Computed values

[r2SCAN ΔSCF on r2SCAN+rVV10 geometries] amorphous SiO2 with a surface Si-CH3 density of 4.1 nm⁻², C atom (in a molecule with no bond to the surface; bonded to 3 F and C) of intact adsorbed CF3COOH, areal coverage of 0.69 per square nanometer (remark: not checked against measurements; one small patch, and a learned potential made the glass): C 1s core-level shift (CLS) from the line of C with bonds to 3 F and to C in gas-phase CF3COOH = -1.32 eV, initial-state C 1s binding energy shift with respect to C bound to 3 F and another C in gaseous CF3COOH = -0.39 eV, ΔBE_final-state(C 1s) vs. C bonded to 3 F and C in CF3COOH(g) = -0.93 eV